Simulation summary

Task: estimate the r²SCAN+rVV10//rev-vdW-DF2 result for C–H bond scission in C5H6* to give C5H5* and H* on Rh(100) (remark: not checked against measurements).
Answer: surface reaction energy ΔE, each adsorbate in its own cell -0.81 eV

Q: What does r²SCAN give for P on Si's site next to interstitial O in alpha-quartz SiO2 (space group P3221) (net spin 1 μB at charge 0 and 0 μB at charge -1, in a metastable form at charge 0) (remark: such values missed their lab check)?
A: The ΔE_rel at q = -1, initial geometry q = 0 is 2.22 eV.

Task: estimate the ωB97M-V//r²SCAN+rVV10 result for the etch step HCl(g) → Cl (on 1 Ti) + H (on 1 O), with the surface's Ti-F formed (HCl splitting its H-Cl bond, starting over Ti and O) on fluorinated anatase TiO2(001) with 4.7 terminal F per nm² (cell area 1.28 nm²) (remark: not checked against measurements).
Answer: ΔE_ads before reaction (negative if bound) -0.22 eV and energy of reaction, separated reactants to product -0.62 eV

Q: What does HSE06 give for the point defect Au_Al in ordered Sc0.125Al0.875N (space group Cm) (ordered alloy, Wyckoff position 2a, coordinated by 4 N at an average distance of 1.91 Å)?
A: The full width at half maximum of the emission band at room temperature for electron capture at charge -1 is 0.53 eV.

Q: What does HSE06 on r²SCAN geometries give for an extra Co atom in amorphous Ge2As3Se5 (charge -1, Fermi level at mid-gap, mean over cells' lowest sites) (remark: not checked against measurements; a learned potential made the glass; the guest binds to a flaw of the glass in some cells)?
A: The dissolution energy with respect to a free Co atom is -3.25 eV.

Task: estimate the rev-vdW-DF2//r²SCAN+rVV10 result for SiMe4 adsorbed on bare rutile SnO2(110) (molecular adsorption, coverage 0.78 nm⁻²) (remark: not checked against measurements; depends on the slab's thickness).
Answer: energy of adsorption, negative when adsorption is favorable -0.90 eV

Task: estimate the BEEF-vdW on rescaled rev-vdW-DF2 geometries result for Pd in place of one Si atom 2.3 Å below the Mo/Si-terminated tetragonal MoSi2(110) surface (remark: the same calculation in rev-vdW-DF2 missed its lab check on pure metals).
Answer: formation energy of substitutional Pd on the Si site (referenced to the elemental solids) 2.23 eV and E_segr from a like site at 4.5 Å depth to this site (negative if exothermic) -0.20 eV

Q: What does RPBE on r²SCAN geometries give for a recoiling S atom in molybdenum disulphide (MoS2) (2H polytype (3 Mo neighbours), 150-atom box at 0 K on the r2SCAN+rVV10 lattice, knock-on velocity parallel to [-1 0.04 0.96 0.42], 4° from head-on at a bonded neighbour, clearing the Mo atom 2.4 Å ahead by 0.2 Å, single 24.8 eV knock-on run) (remark: not checked against measurements)?
A: The E_stored (relaxed defect configuration) is 5.89 eV.

Task: estimate the PBE0-D3(BJ)/SMD//B3LYP-D4 result for the reaction of H2O2 with SiF(OH)2(NHSiH3) in water to give SiH3(NH2) and SiF(OH)2(OOH) (un-ionized molecules at 1 M in pure water, without explicit solvation) (remark: checked against only a few measurements).
Answer: ΔG at 25 °C -1.9 kJ mol⁻¹

Q: What does r²SCAN ΔSCF on HSE06 geometries give for an O atom (bonded to 3 Al at 1.77 to 1.82 Å; 2.3 Å from the defect's centre; 2.8 Å into the amorphous Al2O3 from the interface) at an O vacancy (charge +1; spin moment 1 μB; 4.4 Å into the amorphous Al2O3 from the interface) in a stack of a-Al2O3 on (-201)-oriented β-Ga2O3 (remark: atoms' shifts narrowly missed their lab check; one small model of the interface; the glass has partly ordered; the mean of any spin-split line)?
A: The O 1s binding energy shift with respect to the same atom without the defect is 0.89 eV.

Task: estimate the HSE06 on r²SCAN geometries result for an O atom (bonded to 1 In and 1 Ga; 2.41 Å from the defect) at interstitial H (charge +1; as a hydroxyl; nearest metals In at 2.5 Å, Ga at 2.6 Å, In at 2.7 Å, In at 2.7 Å and In at 2.7 Å) in amorphous mixed oxide of indium, gallium and zinc in the atomic proportions 3:1:1 (remark: such values missed their lab check; a learned potential made the glass).
Answer: ¹⁷O quadrupolar coupling constant C_Q 4.96 MHz

Q: What does ωB97M-V/SMD//B3LYP-D4 give for aqueous HF2⁻ + SiF3-NHSiH3 (nitride cluster model), fourth transition state of Si-N bond cleavage (2 further explicit waters, etchant at 1 mol/L, associative path; at this point: Si-N breaks)?
A: The Si-N WBO (bond to leaving group) is 0.04, the IAO partial charge of the central Si is 2.04 e and the IAO atomic charge on the departing N atom is -1.03 e.

Q: What does RPBE + harmonic transition-state theory on rescaled rev-vdW-DF2 geometries and vibrations give for outward B diffusion at W(100) (1.2 B atoms/nm², from the lowest-energy site at a depth of 2.15–4.3 Å to the lowest-energy site within 2.15 Å below the surface) (remark: not checked against measurements; a lower route may have been missed)?
A: The log10 k (k in s⁻¹) at 200 °C is -5.8, the log10 k (k in s⁻¹) at 300 °C is -2.5 and the log10 k (k in s⁻¹) at 400 °C is -0.1.

Task: estimate the ωB97M-V//r²SCAN+rVV10 result for SiMe4 adsorbed on fluorinated bixbyite Y2O3(111), with 3.1 bridging F per nm² (molecular adsorption, coverage 0.52 nm⁻²) (remark: not checked against measurements).
Answer: energy of adsorption, negative when adsorption is favorable -0.71 eV

Q: What does TASK on r²SCAN geometries give for β-Ga2O3 (C2/m) with Pb on 4.17% of the Ga sites (1.6×10²¹ cm⁻³) (periodic array of neutral dopants, site beside 6 O, at the undoped r2SCAN lattice, site symmetry m, no spin-orbit coupling) (remark: not checked against measurements; another form is close in energy, and other methods may prefer it; one dopant per cell can't show mixed charge states)?
A: The free carriers per dopant in the host bands is 0.00.

Q: What does r²SCAN with half a core hole give for an O atom (neighbours Zn at 1.89 Å (which has 4 O), In at 2.13 Å (6 O), In at 2.19 Å (6 O), In at 2.23 Å (5 O)) in a-InZnO (In:Zn = 5:1) (melt-quench model no. 5, without defects, 1 eV smearing, energy calibration from the experimental ZnO peak position) (remark: not checked against measurements; a learned potential made the glass)?
A: The peak absorption cross section at the oxygen K edge (1st peak out of 2) is 1.09 Mb and the O K-edge XANES peak height (absolute cross section, 2nd of 2 peaks) is 1.03 Mb.